Simulation summary

[PBEsol] Cd4SnS5 (I4/mmm): bulk modulus = 77 GPa
[PBEsol] Ti2NbAl5 (I4/mmm): bulk modulus = 126 GPa
[HSE06] ScMo2Al2In2 (Imm2): bulk modulus = 135 GPa
[HSE06] BaNiO2 (P3121): bulk modulus = 91 GPa